At the hybrid DFT (HSE06) level, Ba4ZrTi2SnO12 in R-3m, rhombohedral shows a D_calc of 6.47 g/cc. At the DFT (r2SCAN) level, NaMoO3 in P-1, triclinic shows a B_0 of 78 GPa. According to HSE06+D3, TlI-type SnS has an E_f of -0.52 eV/atom. Measurements on SnS (Pnma) find a formation enthalpy of -25 kcal/mol, or -0.542 eV/atom (298 K). According to optB86b-vdW, PoSe3 in P2/m, monoclinic has a net spin moment of 0.00 μ_B/atom. At the DFT (r2SCAN) level, Y2IrAlH12 in I-42d shows a rigidity modulus of 30 GPa and a modulus of elasticity of 76 GPa. According to DFT (r2SCAN), the (201) surface of MgPdSn in Pnma has a WF of 3.99 eV. At the r²SCAN+rVV10 level, KNaSb2Se4 in P1, triclinic shows an E_f of -0.75 eV/atom. At the DFT (r2SCAN) level, LiTiPtIn in F-43m, cubic shows a rigidity modulus of 33 GPa and a modulus of elasticity of 90 GPa. At the DFT (r2SCAN) level, TaTcSi in Ima2, orthorhombic shows a volume per atom of 14.8 A^3/atom. At the hybrid DFT (HSE06) level, B18O21N4 in R32, rhombohedral shows a volume per atom of 43.0 A^3/atom. According to hybrid DFT (HSE06), Tl2PdAs4Se6S2 in P-1 has a calculated energy gap of 1.53 eV. At the DFT (r2SCAN) level, NaYAg3Sc3S8 in R-3m, rhombohedral shows a D_calc of 4.29 g/cc and a cohesion energy of 4.67 eV/atom. According to DFT (r2SCAN), Y2BiS in R-3m, rhombohedral has a D_calc of 6.68 g/cc, an energy relative to competing phases of 81 meV atom⁻¹, a cohesion energy of 4.98 eV/atom and a DOS at E_F of 0.42 per eV per atom. According to DFT (r2SCAN), Ba5Hf2W2O15 in P-3m1 (temperature: 300) has a highest principal lattice thermal conductivity (LTC) at 300 K from an r2SCAN phonon BTE calculation of 4.07 W/(m K), a mean κ_lat at 300 K with no phonon–isotope scattering (r2SCAN phonon BTE) of 3.47 W/(m K), a four-phonon contribution to the total scattering rate of heat-carrying phonons at 300 K (BTE, r2SCAN) of 9.0 %, a phonon mean-free-path at a normalised accumulated thermal conductivity of 0.5 at 300 K (Peierls–Boltzmann equation, r²SCAN) of 13.4 nm, a κ_ph,a (300 K, r2SCAN BTE) of 4.07 W/(m K) and a phonon thermal conductivity along b at 300 K from r²SCAN Boltzmann transport calculations of 4.07 W/(m K). According to revTPSS, Sc2NiRu in Fm-3m has a D_calc of 6.62 g/cc and a DOS at E_F of 0.43 per eV per atom. According to DFT (r2SCAN), Sc2In3Al3S12 in P312 has a B_0 of 16 GPa.